Computed values

compound & case & theory & remark & stable charge with the Fermi level at the VBM of amorphous InGa3Zn2O8 [e] & stable charge with the Fermi level at the CBM of amorphous InGa3Zn2O8 [e] \\
\hline
interstitial Cu atom in the vicinity of the a-Al$_2$O$_3$/a-InGa$_3$Zn$_2$O$_8$ interface & 1.0 Å from interface 2 in a-InGa$_3$Zn$_2$O$_8$, bonded to 4 O for q = +3 and to 2 O for q = +1 & DFT-r2SCAN & one site in one model; shallow levels aren't counted; includes a wider rearrangement of the stack; the defect moves or rebonds away from this site & 3 & 2 \\